Simulation summary

We ran r2SCAN on rhombohedral Ir₃Te₂Se₆ (R3̄, #148) and found that its interband ε_2 at 0.5 eV is 6.8, its interband ε_2 at 0.75 eV is 7.4, its interband ε_2 at 1 eV is 3.7, its interband ε_2 at 1.25 eV is 4.3, its interband ε_2 at 1.5 eV is 8.4 and its interband ε_2 at 2 eV is 12.